Calculated properties

Crystal & Symmetry & System & Method & Result \\
\hline
Cu₂GeI₄ & P2/m, no. 10 & (100) surface & optB86b-vdW & surface energy 0.23 J/m2 \\
NbIrGe & Pnma & - & r²SCAN & density 12.71 g/cm³; energy above competing phases -66 meV/atom; cohesive energy 6.40 eV/atom; states at Fermi level 0.20 per eV per atom \\
AlGaAs₂ with a thickness of 0.5 µm and a doping concentration of 1 × 10¹⁵ cm⁻³ & - & - & PBEsol & energy above the binaries 4.4 meV per atom \\
CaAuPb & F4̄3m, no. 216 & - & r²SCAN & density 8.94 g/cm³; cohesive energy 3.43 eV/atom; states at Fermi level 0.675 per eV per atom \\
Ba3LaRhO6 & R-3c & - & r²SCAN & net magnetic moment 0.00 μB/atom \\
Si: the Si(001) surface with 2 Br and 2 Si added, structure 16c039 & - & - & our DFT code (PBEsol) & energy from the start -2.03 eV \\
MoB₂P₄ & P3m1, no. 156 & - & r²SCAN & volume 13.6 Å³/atom \\
LiSrBr₂Cl & Pnma, no. 62 & - & r²SCAN+rVV10 & density 3.83 g/cm³; energy above competing phases 11 meV/atom; cohesive energy 3.88 eV/atom \\
TiC on 2.9 nm HfO2 and 0.4 nm SiO2, oxygen plane with 3 N, contact plane with 4 Ga, second plane with 3 B & - & - & our DFT code (PBE) & threshold voltage 0.385 V; log10 of the gate leakage -7.67 A/cm²; channel charge 4.92 10¹²/cm²; effective work function 4.59 eV; work of separation 4.06 J/m² \\
CaGaGeH & P3m1 & - & r²SCAN+rVV10 & density 4.42 g/cm³; energy above competing phases -34 meV/atom; cohesive energy 3.46 eV/atom \\
SnSe containing 10^19.83 Na atoms/cm³, grown at 700 °C and anion richness 1 (0 = anion-poor, 1 = anion-rich) & - & - & VASP (PBEsol with hybrid band edges) & log10 of the holes per cm³ 19.94; acceptor level 0.00163 eV; log10 of the compensating charge per cm³ 16.23; log10 of the solubility per cm³ 20.44; supersaturation -0.259 eV \\
CsLiWO₄ & C222₁, no. 20 & - & r²SCAN & electronic permittivity by r2SCAN 2.44 \\